Calculated properties

## t-VLaO$_{4}$
HSE06 results
theoretical E$_{g}$^dir: 4.60 eV

## Ag$_{2}$NO$_{3}$ (I$\bar{4}$2m)
optB86b-vdW results
heat of formation: -0.15 eV per atom

## MnNi$_{2}$TeO$_{6}$ (R3)
r²SCAN results
mean atomic volume: 10.8 Å^3/atom

## Mn$_{2}$PbO$_{4}$ (C222$_{1}$)
r2SCAN+U+rVV10 results
mean atomic volume: 12.2 Å^3/atom